crystal & case & functional & remark & Q_Bader of Hf (ground state) [e] & Bader atomic charge q(Hf) in the core-hole final state, hole charge counted [e] \\
\hline
hydroxyl-covered monoclinic HfO₂(1̄11) with OH densities of 2.3 nm⁻² (terminal) and 2.3 nm⁻² (bridging) & surface Hf atom (bonded to 6 O, and to Cl of the adsorbate; 1.7 Å below the adsorbate-free surface's top heavy atom; one of 2 alike) beside the adsorbed product of the step O-H* + HfCl4 → O-HfCl3* + HCl, coverage 0.76 per nm² & r²SCAN on r²SCAN+rVV10 geometries & the product may have lower forms & 2.60 & 2.73 \\